Computed values

[r²SCAN+rVV10] Sr3Th6Sn2Bi3Sb4 (P31m): magnetic moment = 0.00 μB/atom
[DFT-r2SCAN] Hf2CaSrO6 (#146): ion-clamped dielectric constant (r²SCAN) = 4.04
[r²SCAN+rVV10] PbSr7S8 (#123): V/N = 27.1 Å^3/atom
[DFT-r2SCAN] Bi2Sr2O7 (#74), (100) slab: specific surface energy = 1.08 J/m2